First-principles data

LiPb2F5 in C2/m was studied in r2SCAN meta-GGA, where its net magnetic moment equals 0.00 μB per atom.
Within DFT (PBEsol), Ni4As3Se2 in R3m is found to have a net magnetic moment of 0.00 μB per atom.